formula  symmetry  theory  result
SbF$_{5}$  I4/m  r²SCAN+rVV10 shifted to the HSE06 gap  n$_{⊥c}$ (λ = 589 nm) 1.52; c-axis refractive index at 589 nm 1.48
Cs8O3Cl2  C2/m  r²SCAN+rVV10 shifted to the HSE06 gap  n (λ = 589 nm, E at 36° to c) 1.78; principal refractive index at 589 nm (19° from a) 1.84; refractive index at 589 nm for light polarized along b 1.85
SrCu(SeO3)2  C2/c  r²SCAN shifted to the HSE06 gap  principal refractive index at 589 nm (35° from a) 1.70; n (λ = 589 nm, E at 35° to c) 1.87; refractive index at 589 nm for light polarized along b 1.91
KMnScS$_{3}$ (potassium manganese scandium sulfide)  Cmcm  r²SCAN shifted to the HSE06 gap  index of refraction for a-polarized light (589 nm) 2.54; refractive index at 589 nm for light polarized along b 2.22; c-axis refractive index at 589 nm 2.59
PrSm$_{3}$S$_{6}$ (praseodymium samarium sulfide)  P2$_{1}$/m  r²SCAN+rVV10 shifted to the HSE06 gap  index of refraction for a-polarized light (589 nm) 2.69; refractive index at 589 nm for light polarized along b 2.72; refractive index at 589 nm normal to the ab plane 2.73
Cs$_{2}$SrV$_{3}$F$_{12}$ (cesium strontium vanadium fluoride)  C2/m  r²SCAN+U shifted to the HSE06 gap  n (λ = 589 nm, E at 52° to c) 1.03; refractive index at 589 nm for light polarized along b 1.37; principal refractive index at 589 nm (16° from a) 1.55
C10H16Li4N2O10  P-1  r²SCAN+rVV10 shifted to the HSE06 gap  n (λ = 589 nm, E at 43° to c) 1.53; principal refractive index at 589 nm (41° from a) 1.63; refractive index at 589 nm for light polarized at 25° to b 1.65
Fr$_{2}$AgAuCl$_{6}$ (francium silver gold chloride)  I4/mmm  r²SCAN+rVV10 shifted to the HSE06 gap  n$_{⊥c}$ (λ = 589 nm) 1.84; c-axis refractive index at 589 nm 2.07